Simulation summary

When amorphous Hf–Si–Al–O (19.6 at.% Hf, 8.9 at.% Si, 5.8 at.% Al and 65.7 at.% O) is calculated with DFT-r2SCAN (remark: a learned potential made the glass), the ε$_{s}$ is 12.106.

We ran r²SCAN+rVV10 on amorphous Ge25Si25Te28Se22 (remark: a learned potential made the glass) and found that its density is 4.341 g/cm3, its tensile modulus is 26.755 GPa, its average coordination number is 2.993, its mean bond length is 2.487 Å and its E$_{form}$ is -0.052 eV atom⁻¹.

When amorphous Hf–Al–O–N (33.7 at.% Hf, 2.9 at.% Al, 46.2 at.% O and 17.1 at.% N) is calculated with r²SCAN+rVV10 (remark: a learned potential made the glass), the density is 9.50 g/cm3.

We ran r²SCAN with HSE06's shift on amorphous Zn40B37Si23 oxide (remark: a learned potential made the glass) and found that its refractive index (633 nm) is 1.646.

When amorphous Zr90Al10 oxide is calculated with r²SCAN+rVV10 (remark: a learned potential made the glass; this method failed its lab check; its conductivities tend to be low), the vibrational thermal conductivity at 600 K in the Allen–Feldman model is 1.21 W m-1 K-1.

When amorphous BC (atomic ratio B:C = 54:46, 1.868 g/cm3) is calculated with r²SCAN+rVV10 (remark: a learned potential made the glass; this method failed its lab check; its conductivities tend to be low), the vibrational thermal conductivity at 600 K in the Allen–Feldman model is 1.96 W m-1 K-1.

When amorphous Hf–Zr–La–Mg–O–N (15.3 at.% Hf, 11.7 at.% Zr, 8.5 at.% La, 4.8 at.% Mg, 35.8 at.% O and 23.9 at.% N) is calculated with r²SCAN+rVV10 (remark: a learned potential made the glass), the average Hf Born effective charge Z* is 4.53 e, the average La Born effective charge Z* is 4.23 e, the average Mg Born effective charge Z* is 2.16 e, the average N Born effective charge Z* is -3.23 e, the average O Born effective charge Z* is -2.63 e and the average Zr Born effective charge Z* is 4.72 e.

We ran DFT-HSE06 on Lu at the La position in amorphous La$_{2}$O$_{3}$ (average over sites) (remark: this method failed its lab check; a learned potential made the glass) and found that its trap level E$_{t}$ − E$_{v}$ (+1/0) is 0.66 eV and its trap depth E$_{c}$ − E$_{t}$ (+1/0) is 4.08 eV.